Calculations on V_{O}^0 (next to 3 Cd, 1 Mg and 2 Zn) in MgCd2ZnO4 (C2/m, No. 12) (32-atom host supercell) with HSE06 yield a computed width of the largest electronic gap close to EF of 1.667 eV and a computed energy gap between occupied and unoccupied states of 1.667 eV.